rev-vdW-DF2 run on surface reaction AlHI_ads → AlI_ads + H_ads on CoAl(110), Al/Co termination (remark: this method puts whole depositions too far uphill) finished: reaction energy (each species adsorbed separately) = -0.17 eV
r2SCAN+rVV10//rev-vdW-DF2 run on the reaction SiF2N(CH3)2* → N(CH3)2* + SiF2* on Si-terminated TaSi2(10-12) (remark: not checked against measurements) finished: reaction energy (each species adsorbed separately) = 0.58 eV
RPBE//rev-vdW-DF2 run on dissociation of Al(CH3CH(CH3)O)Cl2* into Al(CH3CH(CH3)O)Cl* and Cl* on Al-terminated Al3Ti(110) (remark: this method puts whole depositions too far uphill) finished: reaction energy (each species adsorbed separately) = 0.16 eV
r2SCAN on r2SCAN+rVV10 geometries run on hydrogenated amorphous silicon carbide (SiC:H) with 42% H (modelled as Si40C44H60), reaction Si-CH3 + NH3 → Si-NH2 + CH4 of one molecule with one Si-CH3 bond, lowest found in a search over such bonds (remark: the same calculation in r2SCAN+rVV10 missed its lab check on reaction energies; the glass is a bond-switching model) finished: reaction energy (from the free gas and the empty glass, with the by-product removed to the gas, negative if favourable) = -0.88 eV
optB88-vdW//r2SCAN+rVV10 run on clean W(110) surface, reaction Mo(PhEt)2 → C16H19Mo* + H* (by C-H scission; Mo(PhEt)2 = bis(ethylbenzene)molybdenum) at a full inhibitor layer of ethanol (bound by EtOH → C2H5O* + ½ H2; 6.7 per nm²), 1.48 nm² cell (remark: not checked against measurements) finished: reaction energy (from the separated reactants to the adsorbed products) = 0.87 eV
r2SCAN+rVV10 run on clean Mo(110) surface, reaction Mo(MeCp)(CO)2(NO) → O* + C8H7MoNO2* (Mo(MeCp)(CO)2(NO) = dicarbonyl(methylcyclopentadienyl)(nitrosyl)molybdenum) at a full inhibitor layer of acetylacetone (enol) (bound by Hacac → C5H7O2* + ½ H2; 3.3 per nm²), less one molecule per cell,, 1.54 nm² cell (remark: not checked against measurements; a spectator ligand has slipped on or left its metal) finished: reaction energy (from the separated reactants to the adsorbed products) = -4.27 eV
r2SCAN+rVV10 run on OH-covered Cu2O(100) (5.6 bridging OH per nm²), a model for native Cu oxide, reaction O-H* + HfCp(OMe)3 → O-Hf(C5H5)(OMe)2* + MeOH (HfCp(OMe)3 = (cyclopentadienyl)trimethoxohafnium), 1.43 nm² cell (remark: not checked against measurements) finished: reaction energy (from the separated reactants to the adsorbed products) = -1.65 eV, reaction energy (from the separated reactants to the separated products) = -0.99 eV, desorption energy of the gaseous product = 0.65 eV
r2SCAN+rVV10//rev-vdW-DF2 run on CHCHC* fragmentation step giving CHC* + CH* on an Ni(111) slab (remark: not checked against measurements) finished: reaction energy (each species adsorbed separately) = -0.06 eV
HSE06-D3(BJ)//r2SCAN+rVV10 run on amorphous SiO2 with 4.1 OH per nm², reaction O-[C5H13O2Si]* + HfCl4 → O-HfCl3* + [C5H13O2Si]Cl at a full inhibitor layer of trimethoxy(propyl)silane (bound by Si(nPr)(OMe)3 + H* → SiC5H13O2* + CH4O; 2.8 per nm²), less one molecule per cell,, 1.45 nm² cell (remark: not checked against measurements; one patch of a glass that a learned potential made; the slab has a lower form) finished: reaction energy (from the separated reactants to the adsorbed products) = -0.52 eV
ωB97M-V//r2SCAN+rVV10 run on a-Al2O3 with a surface OH coverage of 7.2 per nm², reaction PhSH → SPh* + H* (by S-H scission; PhSH = benzenethiol), 1.11 nm² cell (remark: not checked against measurements; one patch of a glass that a learned potential made; the slab has a lower form) finished: reaction energy (from the separated reactants to the adsorbed products) = -0.99 eV
rev-vdW-DF2 run on the reaction CH2N(CH)CHC* → CH2N(C)CHC* + H* on Ni-terminated δ-Ni2Si(100) (axes b < a < c) (remark: not checked against measurements) finished: reaction energy (each species adsorbed separately) = 0.41 eV
r2SCAN+rVV10//rev-vdW-DF2 run on fragmentation of surface-bound SiCl2OCH(CH2N(CH3)2)(CH3) into SiCl2 and 1-dimethylamino-2-propanolate (dmap) adsorbates on NiSi2(111) with silicon termination, dmap: 1-dimethylamino-2-propoxide (remark: not checked against measurements) finished: reaction energy (each species adsorbed separately) = 0.33 eV
r2SCAN+rVV10//rev-vdW-DF2 run on SiH3N(CH3)2* ⟶ N(CH3)2* + SiH3* dissociation on the mixed Ru/Si-terminated (110) facet of RuSi (CsCl type) (remark: not checked against measurements) finished: reaction energy (each species adsorbed separately) = 0.72 eV
optB88-vdW//r2SCAN+rVV10 run on amorphous Si3N4 surface with 4.3 NH2 nm⁻² and 4.3 NH nm⁻², reaction [C4H10N]H* + Hf(NMe2)4 → [C4H10N]Hf(NMe2)3* + HNMe2 (Hf(NMe2)4 = tetrakis(dimethylamido)hafnium) at a full inhibitor layer of butylamine (bound by BuNH2 → C4H11N*; 1.7 per nm²), 1.16 nm² cell (remark: not checked against measurements; its edge-sharing tetrahedra may be unusually reactive; one patch of a glass that a learned potential made; other bonds change too; the slab has a lower form) finished: reaction energy (from the separated reactants to the adsorbed products) = -1.58 eV, reaction energy (from the separated reactants to the separated products) = -1.08 eV
rev-vdW-DF2 run on H2* + Cl* → HCl* + H* step on the Ni/Si-terminated (111) facet of NiSi (remark: not checked against measurements) finished: reaction energy (each species adsorbed separately) = 0.74 eV
r2SCAN+rVV10//rev-vdW-DF2 run on the reaction Ni(CH2CHCH)* → Ni* + CH2CHCH* on Al/Ni-terminated NiAl(110) precovered with 6.4 Al(CH3) per nm², 0.94 nm² cell (remark: this method puts whole depositions too far uphill; the layer rearranges into a higher form than its reference, and a lower one may exist; an adsorbed state may be short-lived) finished: reaction energy (each species adsorbed separately) = -0.48 eV